Calculated properties

Crystal & Functional & Remark & Result \\
\hline
elementary step Ti(N(CH₃)₂)(NH)* → Ti(NH)* + N(CH₃)₂* over N–Ti-terminated TiN(100) & r2SCAN+rVV10//rev-vdW-DF2 & the same calculation in rev-vdW-DF2 missed its lab check; an earlier saddle may be higher & Ea from the adsorbed reactant 1.79 eV \\
Rh(CH₂CHCH₂)* → Rh(CH₂CHCH)* + H* on Al/Rh-terminated RhAl(110) & optB88-vdW//rev-vdW-DF2 & the same calculation in rev-vdW-DF2 missed its lab check & Ea from the adsorbed reactant 0.87 eV \\
the reaction SiHF* → SiF* + H* on Ru/Si-terminated CsCl-type RuSi(110) & optB88-vdW//rev-vdW-DF2 & the same calculation in rev-vdW-DF2 missed its lab check & Ea from the adsorbed reactant 0.75 eV \\
the reaction (Cp)* → CHCHCHCHCH* on Mo(110) & optB88-vdW//rev-vdW-DF2 & the same calculation in rev-vdW-DF2 missed its lab check & Ea from the adsorbed reactant 0.66 eV \\
the reaction cyclo[C(C(C)(CH3))CHCHC(CH2)CHCH]* → cyclo[C(C(C)(CH3))CHCC(CH2)CHCH]* + H* on Ru(0001) & rev-vdW-DF2 & this method missed its lab check & Ea from the adsorbed reactant 0.89 eV \\
reaction Al(C2H5)2(Cp)* → Al(C2H5)(Cp)* + C2H5* on Al/Sc-terminated Al3Sc(111) & optB88-vdW//rev-vdW-DF2 & the same calculation in rev-vdW-DF2 missed its lab check & Ea from the adsorbed reactant 0.35 eV; ETS relative to the gas-phase reactant -1.18 eV \\
the reaction SiCl3CH3* → SiCl2CH3* + Cl* on Si-terminated Mo3Si(110) & rev-vdW-DF2 & this method missed its lab check & Ea from the adsorbed reactant 0.33 eV; ETS relative to the gas-phase reactant -0.15 eV \\
reaction (Cp)* → cyclo[CCHCHCHCH]* + H* on Al-terminated θ-CuAl2(001) & rev-vdW-DF2 & this method missed its lab check; a much lower path may exist & Ea from the adsorbed reactant 1.34 eV \\